Calculated properties

| compound | symmetry | functional | width of the hyperbolic frequency range [eV] | interband ε2 averaged over 800–2500 nm |
|---|---|---|---|---|
| Ti4NiSi | P4/mcc | r²SCAN | 0.00 | 43 |
| Ca2Pt3Sb | R-3m | r²SCAN | 0.00 | 45 |